Computed values

Compound  Symmetry  System  Method  Remark  Result
surface reaction RhCl(CO)_ads → RhCl_ads + CO_ads on Rh(211) with an O precoverage of 15.0 × 10¹⁴ atoms/cm²  -  1.07 nm² cell  harmonic transition-state theory on rev-vdW-DF2  this method missed its lab check on clean surfaces' barriers; the surface itself rearranges; the layer rearranges into a higher form than its reference, and a lower one may exist; an adsorbed state may be short-lived; the search may have missed a lower arrangement of the layer  log10(k_rev/s⁻¹) at 300 °C, per site at unit coverages 0.0
wurtzite GaN  P63mc  interstitial Ni, neutral, 1e20 defects/cm³, averaged over directions  PBEsol (partly with r2SCAN force constants) + T-matrix and Boltzmann transport  the same calculation in r2SCAN missed its lab check; rough, as an atom is too loosely held to be harmonic  lattice thermal conductivity κL at room temperature with the defect modeled as a massless force-constant perturbation 78.8 W/(m K)
the reactant complex of the gas-phase protolysis NbI5 + (CH3)2NNH2 → Nb(CH3N(CH3)NH)I4 + HI  -  singlet  PW6B95-D3(BJ)//ωB97X-D3(BJ)  not checked against measurements  298 K enthalpy referenced to the isolated reactants -90.1 kJ mol⁻¹
amorphous InGaZnO_x (In/Ga/Zn molar ratio 1/3/6)  -  O atom (neighbours Ga at 1.83 Å (which has 4 O), Zn at 1.85 Å (3 O), Zn at 2.01 Å (4 O); 2.59 Å from the defect) at an O vacancy (charge 0; the missing O was bonded to 2 Ga and 1 Zn; nearest metals Ga at 1.5 Å, Ga at 1.6 Å, Zn at 2.4 Å, Ga at 3.3 Å and Zn at 3.5 Å)  r2SCAN with half a core hole  such values missed their lab check; a learned potential made the glass  chemical shift of the O K absorption edge onset vs. the same atom with the defect absent -0.54 eV; shift in the center of gravity of the O K-edge absorption relative to the same atom without the defect -0.19 eV
bare Pt(111)  -  ordered monolayer of the alkyne C14H26 (R-C≡CH → RCC* + ½ H2, R = dodecyl)  r2SCAN+rVV10 on rev-vdW-DF2 geometries  this kind of calculation missed its lab check  surface coverage that minimizes the energy per molecule (out of 3.75, 4.28 and 5) 3.75 molecules/nm²
a shorted capacitor of polar (Pca21) Hf0.5Zr0.5O2 (001) between Ta-ended TaN(111) electrodes  -  8 cation planes thick, ordered alloy, rock-salt TaN strained to fit the film, abrupt single-domain model, polarization counted from cubic fluorite, with 1/2 H added for each outermost cation at its top interface, polarized toward the top interface  LDA on r2SCAN+rVV10 geometries  the same calculation in HSE06 missed its lab check; an electrode reconstructed  electron Schottky barrier height with polarization pointing away from the interface 0.80 eV; electron Schottky barrier height with polarization pointing toward the interface 0.83 eV; p-type Schottky barrier with polarisation pointing away from the interface 3.21 eV; hole Schottky barrier height with polarization pointing toward the interface 3.18 eV
C_Si substitutional defect near the SiO2-on-4H-SiC polar-face interfaces (model 3)  -  1.7 Å into the amorphous SiO2 from interface 1, the Si face, (0001), of 4H-SiC against SiO2, at a site bonded to 4 O, Fermi level at the VBM of 4H-SiC, against graphite and Si  HSE06 hybrid DFT  one site in one model; not checked against measurements  formation energy (q = 0) 6.03 eV; formation energy (q = -1) 10.37 eV; formation energy (q = -2) 12.69 eV
reaction RhCl(CO)2* + H* → Rh(CO)2* + HCl* on Si-terminated MnP-type RhSi(011) (axes b < a < c) precovered with 12.6 H per nm²  -  1.58 nm² cell  harmonic transition-state theory on optB88-vdW//rev-vdW-DF2  the same calculation in rev-vdW-DF2 missed its lab check on clean surfaces' barriers; the layer rearranges into a higher form than its reference, and a lower one may exist; it may split as it lands; may be too fast, as any rise to the separated fragments isn't counted  log10 of the forward rate constant in site⁻¹ s⁻¹ at 200 °C and unit coverages 0.3; log10 of the forward rate constant in site⁻¹ s⁻¹ at 300 °C and unit coverages 2.6; log10 of the forward rate constant in site⁻¹ s⁻¹ at 400 °C and unit coverages 4.2
defect complex of W_Zn and H near the interface of amorphous HfO2 on amorphous InGaZn4O7  -  0.3 Å into the amorphous HfO2 from interface 1  TASK  one site in one model; one charge is only metastable; the glass itself may hold the carrier; the passivant doesn't stay bonded at the defect; includes a wider rearrangement of the stack; its depth differs with its charge; the same calculation in HSE06 missed its lab check  ε(+4/+1) − E_VBM, a-InGaZn4O7 2.60 eV
bare buckled-dimer Ge(100)-p(2×2) + Br (1.6 nm⁻²)  -  recoil ejection of GeBr from the surface, kick along the outward normal to the group GeBr as a whole, which has 3 Ge-Ge bonds to the surface and whose Ge lies 2.18 Å below the highest atom, 1.28 nm² cell at 0 K  r2SCAN+rVV10 on r2SCAN geometries  the same calculation in r2SCAN missed its lab check on differences between elements' cohesive energies  unrelaxed removal energy of neutral GeBr (all atoms fixed) 4.86 eV
cyclo-CH(SiI3)CHCHCHCH_ads at the Si/Ti-terminated Ti5Si3(0001) surface  -  -  detailed balance with unit sticking on optB88-vdW//rev-vdW-DF2  the same calculation in rev-vdW-DF2 missed its lab check on binding energies; the program warned about an electronic state; some starts fell apart, so it may be short-lived  log10 of the thermal desorption rate constant k_des in s⁻¹ at 200 °C -6.0; log10 of the thermal desorption rate constant k_des in s⁻¹ at 300 °C -1.6; log10 of the thermal desorption rate constant k_des in s⁻¹ at 400 °C 1.5
slab model of the antipolar orthorhombic Pbca HfO2 (001) surface (free-standing, 6 cation layers)  -  indexed on a 10.0 × 5.2 × 5.0 Å cell, bare, doped with 1 Si for Hf per 52 Å² cell, dopants in the second cation layer  r2SCAN+rVV10  not checked against measurements; includes a lasting rearrangement of the host  dopant-induced mean bond-vector change of cation layer 1 (layers counted from the face near the dopants) 0.67 Å; dopant-induced mean bond-vector change of cation layer 2 (layers counted from the face near the dopants) 0.41 Å; dopant-induced mean bond-vector change of cation layer 3 (layers counted from the face near the dopants) 0.12 Å; dopant-induced mean bond-vector change of cation layer 4 (layers counted from the face near the dopants) 0.05 Å; dopant-induced mean bond-vector change of cation layer 5 (layers counted from the face near the dopants) 0.02 Å; dopant-induced mean bond-vector change of cation layer 6 (layers counted from the face near the dopants) 0.01 Å
O vacancy near the Si(110)/nitrided SiO2 interface  -  3.4 Å into the amorphous SiO2 from interface 1, at a site bonded to 2 Si  TASK  one site in one model; one charge is only metastable; the same calculation in HSE06 missed its lab check  thermodynamic charge-state transition energy (+2/+1) from the top of the silicon valence band -0.23 eV; thermodynamic charge-state transition energy (+2/0) from the top of the silicon valence band -1.00 eV; thermodynamic charge-state transition energy (+1/0) from the top of the silicon valence band -1.76 eV
dissociation step [Mg(C4H5O6)(H2O)5]⁺ = [Mg(C4H4O6)(H2O)5] + H⁺ (aqueous)  -  ligand, in any protonation state: L-tartrate  ωB97M-V/SMD//B3LYP-D4 with no outer waters and a literature proton hydration energy  this method missed its lab check; the method's mean absolute error on like measurements is 4.1 log units  acid ionization constant (pK_a) at 25 °C -0.1; standard reaction free energy ΔG° at 25 °C -0.4 kJ mol⁻¹
F on O's site in amorphous InGaZnO4 (cooled at 3 K/ps)  -  at an O site originally bonded to In at 2.06 Å, In at 2.09 Å, In at 2.10 Å  r2SCAN meta-GGA  a learned potential made the glass; not checked against measurements; one site in one model  Fermi level, counted upwards from the conduction band minimum, at which the ion takes two electrons and parts into a neutral O vacancy and a distant ion (charge +1) 0.63 eV
m-zirconium dioxide  -  Sr dopant on a Zr site, net spin 2 μB at charge +2 and 1 μB at charge +1, in a metastable form at charge +1  HISS  the same atoms are lower as another defect; from an extrapolated curve; such values missed their lab check  Franck–Condon energy EFC in final charge state +2, from the ground-state geometry of initial charge state +1 1.42 eV; SHR in charge state +2, from the geometry of charge state +1 36